Calculated properties

When SiO2 (quartz, P3121) is measured, the mean surface energy is 0.78 J/m² (powder).
Q: What does SevenNet-0 (machine-learned potential) give for an alpha-quartz silicon(IV) oxide(0001) slab (P3₂21) (t_film = 11.0 Å)?
A: The surface energy is 2.2 J/m^2.

Q: What does DFT-PBEsol give for a (112̄0) slab of Pb₃CdTe₄ (lead cadmium telluride) (R3̄m) (t_film = 9.0 Å)?
A: The surface energy is 0.3 J/m^2.

Q: What does MACE-MPA-0 (machine-learned potential) give for an ordered In₀.₄Ga₀.₆As(100) slab (C2) (t_film = 13.8 Å)?
A: The surface energy is 0.7 J/m^2.

Q: What does BLYP give for a BN₂Sc(100) slab (C2/m) (t_film = 10.1 Å) (remark: doubtful: it includes the strain energy of another functional's geometry)?
A: The surface energy is 1.3 J/m^2.

Q: What does DFT-PBEsol give for a (101) slab of LiCuS (lithium copper sulfide) (P4₂/mmc) (t_film = 6.4 Å)?
A: The surface energy is 0.3 J/m^2.

Task: estimate the DFT-PBEsol result for an α-zirconium monosilicide(100) slab (t_film = 3.5 Å).
Answer: surface energy 2.5 J/m^2

Task: estimate the SevenNet-l3i5 (machine-learned potential) result for the (110) surface of chalcopyrite CuInSe2 (I-42d) (4.2 Å film).
Answer: surface energy 0.3 J/m^2

Q: What does DFT-PBE give for the (11-20) surface of Ge3C (P3m1) (5.3 Å film) (remark: doubtful: it includes the strain energy of another functional's geometry)?
A: The surface energy is 0.4 J/m^2.

Q: What does PBE+D3 give for an indium monoantimonide-I(110) slab (t_film = 11.7 Å) (remark: doubtful: it includes the strain energy of another functional's geometry)?
A: The surface energy is 0.5 J/m^2.

Task: estimate the PET-OMat-S (machine-learned potential) result for the (001) surface of W2Re (Fmmm) (13.2 Å film).
Answer: surface energy 3.1 J/m^2

Q: What does MACE-MPA-0+D3(BJ) (machine-learned potential) give for a (001) slab of SnS₂ (stannic sulfide) (Fd3̄m) (t_film = 5.2 Å)?
A: The surface energy is 0.6 J/m^2.

Task: estimate the MACE-MPA-0 (machine-learned potential) result for the (001) surface of PdNiGe (P4/nmm) (6.3 Å film).
Answer: surface energy 1.2 J/m^2

Measurements on InAs (F-43m) find a surface energy of 0.43 J/m² (single crystal, (110) face, indentation).
Task: estimate the MACE-MPA-0 (machine-learned potential) result for a wurtzite indium monoarsenide(101̄0) slab (t_film = 14.9 Å).
Answer: surface energy 0.4 J/m^2

Task: estimate the r2SCAN+rVV10 result for an ε-Ag₃Sn(100) slab (Pmmn) (t_film = 12.2 Å) (remark: doubtful: it includes the strain energy of another functional's geometry).
Answer: surface energy 0.9 J/m^2

Task: estimate the DFT-PBEsol result for the (10-10) surface of PdCrSb2 (P-3m1) (3.5 Å film).
Answer: surface energy 0.9 J/m^2

Q: What does DFT-PBEsol give for the (010) surface of Al4As3Sb (Cm) (4.1 Å film)?
A: The surface energy is 0.6 J/m^2.

Task: estimate the DFT-r2SCAN result for a Hg₂S₄SeZn₃(112̄0) slab (R3m) (t_film = 7.9 Å).
Answer: surface energy 0.3 J/m^2

Experimentally, the (110) surface of GaAs (F-43m) has a surface energy of 0.86 J/m² (zinc-blende, (110) face).
Q: What does DFT (LDA) give for a ZB gallium monoarsenide(110) slab (t_film = 10.2 Å) (remark: doubtful: it includes the strain energy of another functional's geometry)?
A: The surface energy is 0.8 J/m^2.

Task: estimate the LDA (VWN) result for a (112̄0) slab of MoRu intermetallic (P6̄m2) (t_film = 9.6 Å) (remark: doubtful: it includes the strain energy of another functional's geometry).
Answer: surface energy 3.2 J/m^2

Q: What does DFT-PBE give for an AgAsIIn(112̄0) slab (R3m) (t_film = 4.3 Å) (remark: doubtful: it includes the strain energy of another functional's geometry)?
A: The surface energy is 0.2 J/m^2.

Task: estimate the SCAN result for a C₃Ge₂Si(010) slab (Cm) (t_film = 6.4 Å) (remark: doubtful: it includes the strain energy of another functional's geometry).
Answer: surface energy 1.3 J/m^2

Q: What does MACE-MPA-0 (machine-learned potential) give for the (001) surface of ZnAl2 (Immm) (4.2 Å film)?
A: The surface energy is 0.9 J/m^2.

Q: What does PET-MAD-S 1.6 (machine-learned potential) give for a wurtzite magnesium telluride(112̄0) slab (P6₃mc) (t_film = 9.1 Å)?
A: The surface energy is 0.3 J/m^2.

Task: estimate the MACE-MPA-0 (machine-learned potential) result for a CuPt-ordered In₀.₅Ga₀.₅Sb(112̄0) slab (t_film = 8.9 Å).
Answer: surface energy 0.4 J/m^2